Simulation summary

* BeCd4SeTe4 [#160]: DFT-PBEsol enthalpy of formation -0.4 eV atom⁻¹
* In2BiTe [#166]: DFT-HSE06 enthalpy of formation -0.2 eV atom⁻¹
* Hf2N2O [I4/mmm]: DFT-HSE06 enthalpy of formation -2.3 eV atom⁻¹
* ordered Ba0.5Sr0.5TiN2 [#82]: PET-OMat-S (machine-learned potential) enthalpy of formation -1.3 eV atom⁻¹
* RbKNaTaSe4 [#82]: DFT-r2SCAN enthalpy of formation -1.3 eV atom⁻¹
* Ga2ZnGeN4 [#82]: DFT-r2SCAN enthalpy of formation -0.5 eV atom⁻¹
* ordered ZnSiSb1.5As0.5 [#5]: DFT-PBEsol enthalpy of formation 0.0 eV atom⁻¹
* SnGe4Pb [#156]: DFT-HSE06 (remark: doubtful: it includes the strain energy of another functional's geometry) enthalpy of formation 0.1 eV atom⁻¹
* AlRuPdIn [#216]: PET-OMat-S (machine-learned potential) enthalpy of formation -0.4 eV atom⁻¹
* LiCdSb [#216]: r²SCAN+D3(BJ) enthalpy of formation -0.5 eV atom⁻¹
* ZrWSSe3 [#156]: DFT-HSE06 (remark: doubtful: it includes the strain energy of another functional's geometry) enthalpy of formation -1.0 eV atom⁻¹
* Ti2NbAlC2 [#156]: r²SCAN+rVV10 (remark: doubtful: it includes the strain energy of another functional's geometry) enthalpy of formation -0.8 eV atom⁻¹
* RbAg2YCl6 [R-3]: SevenNet-l3i5 (machine-learned potential) enthalpy of formation -1.6 eV atom⁻¹
* Y2NiZnSi2 [#25]: AM05 enthalpy of formation -0.8 eV atom⁻¹
* AgZnNO4 [#82]: DFT-r2SCAN enthalpy of formation -0.4 eV atom⁻¹
* BaLaZn4 [#191]: r²SCAN+SOC enthalpy of formation -0.3 eV atom⁻¹
* Sr2Mn2OTe2F2 [#139]: DFT-PBEsol enthalpy of formation -2.0 eV atom⁻¹
* AlAsGeSe [#156]: rVV10 enthalpy of formation -0.4 eV atom⁻¹
* Sc2ZnSiO6 [#146]: DFT-PBEsol enthalpy of formation -2.9 eV atom⁻¹
* IrPdSi [#216]: PET-OMat-S (machine-learned potential) enthalpy of formation -0.6 eV atom⁻¹
* MgZn2Te3 [#44]: r²SCAN+D3(BJ)-ATM enthalpy of formation -0.7 eV atom⁻¹
* TlSbBr6 [C2/m]: DFT (LDA) (remark: doubtful: it includes the strain energy of another functional's geometry) enthalpy of formation -0.7 eV atom⁻¹
* CsLi2Au3Br6 [#12]: DFT-r2SCAN enthalpy of formation -1.0 eV atom⁻¹
* Mg2LaNbO6 [I4/m]: DFT-r2SCAN enthalpy of formation -2.6 eV atom⁻¹
* Mg2PtAg [Cmmm]: TM enthalpy of formation -0.4 eV atom⁻¹
* In5AlAs3Sb3 [P3m1]: WC (remark: doubtful: it includes the strain energy of another functional's geometry) enthalpy of formation -0.1 eV atom⁻¹
* ordered PbS0.75Se0.25Te [#156]: BEEF-vdW (remark: doubtful: it relaxed to a cell whose proportions differ from the given one's by over 8%) enthalpy of formation 0.0 eV atom⁻¹
* TaSeS [#10]: rVV10 enthalpy of formation -0.9 eV atom⁻¹
* LiInS2 [#115]: PET-MAD-S 1.6+D3(BJ) (machine-learned potential) enthalpy of formation -1.2 eV atom⁻¹
* BiSbS2F2 [#31]: rVV10 enthalpy of formation -1.3 eV atom⁻¹
* Zr4AuSnC2 [P-6m2]: r²SCAN+D3(BJ)+SOC enthalpy of formation -0.9 eV atom⁻¹
* VMoC2 [#160]: DFT-r2SCAN enthalpy of formation -0.4 eV atom⁻¹